First-principles data

r2SCAN gives Gd3Si6N11 in P4bm, #100 a density of 5.48 g/cc, an energy above the lowest-energy combination of other phases of -48 meV atom⁻¹ and a cohesive energy of the solid of 6.15 eV per atom.